DFT results

With r2SCAN+D3(BJ)-ATM, we obtain for barium strontium calcium fluoride (BaSrCaF$_6$) in Imm2, no. 44 a ΔE$_f$ of -4.22 eV/atom.